Calculations on Ta(NMe2)5 adsorbed on bare α-quartz SiO2(0001), closed by siloxane bridges (coverage 0.70 per nm², intact) with r²SCAN+rVV10 yield a substrate deformation energy E_def,sub of 0.00 eV, an adsorbate contribution to the deformation energy of 0.03 eV, a ΔE_int of the deformed adsorbate and slab of -0.68 eV and a non-local van der Waals contribution to the adsorption energy of -0.56 eV.